DFT results

1. vacuum-separated ZrO$_{2}$ (100) slab containing 8 cation planes and constructed from the tetragonal structure (space group P42/nmc), top and bottom surfaces each with 1 H$_{2}$O added per 37 Å², Miller indices of the 3.6 × 3.6 × 5.2 Å cell: LDA on r2SCAN+rVV10 geometries (remark: the same calculation in r2SCAN+rVV10 missed its lab check; it may have no barrier to the lower form; rough, as the bare film leaves this phase; only metastable) energy change from the bare film (per H2O taken up, negative if favorable) -1.630 eV